Within DFT-r2SCAN, CIPSe [P-31c, no. 163] is found to have an average volume per atom of 24.7 A^3/atom.
Within DFT-r2SCAN, Ce3Cr2N6 [I4/mmm, no. 139] is found to have a maximum on-site magnetic moment of 1.52 μ_B, a magnetization of 0.00 T, an absolute value of the spin polarization at E_F of 0.0 % and a min(E_non-FM) − E_FM of -1 meV per magnetic atom.